Calculated properties

compound	case	functional	remark	quadrupole coupling C_Q of ⁶⁷Zn [MHz]	field-gradient asymmetry η
amorphous InGaZnO4 of low density (5.53 g/cm³)	Zn atom (bonded to 5 O at 1.90 to 2.48 Å), defect-free, quenched sample 2	DFT-r2SCAN	such values missed their lab check; a learned potential made the glass	33.3	0.68